First-principles data

## MnPb4 (space group Fmmm)
DFT-PBEsol results
remark: not the ground state
ΔHf: 0.29 eV per atom

## orthorhombic CaZrO3 (space group Pnma), -1.6% uniaxial strain along [010]
DFT-HSE06 results
photon energy at which the absorption coefficient reaches 10 μm⁻¹: 5.947 eV
reflectivity R(λ = 589 nm): 11.30 %
RI at 589 nm: 2.013
absorption index k at 589 nm: 0.000
RI at 193 nm: 2.802
absorption index k at 193 nm: 0.438
observed: unstrained CaZrO3 (orthorhombic perovskite, Pnma): refractive index = 2.05 (at 589 nm, least principal value)

## Mo5Hf (space group Cmmm)
SevenNet-l3i5 (machine-learned potential) results
ΔHf: -0.07 eV per atom

## ZnPb2SnS4 (space group C2/m)
PET-OMat-S (machine-learned potential) results
remark: doubtful: it relaxed to a cell whose proportions differ from the given one's by over 8%
lowest optical phonon frequency at Γ (imaginary shown as negative): -65.65 cm^-1

## Cu2KRbC4 (space group P-4m2)
HSE06+BSE results
Eb (lowest direct exciton): 0.994 eV
optical gap (lowest bright exciton): 2.417 eV

## SbS (space group P-3m1)
rev-vdW-DF2 results
calculated density: 5.032 g cm⁻³
⟨dNN⟩: 2.762 Å
a: 3.994 Å
c: 22.05 Å
average S-site bond length (first coordination sphere): 2.804 Å

## Cr3Ge (space group P6_3/mmc)
DFT-HSE06 results
ΔHf: 0.79 eV per atom

## LiRbH2Br2Cl2 (space group C2), C2 order with 22% unlike pairs
DFT-PBEsol results
calculated VBM–CBM gap: 4.66 eV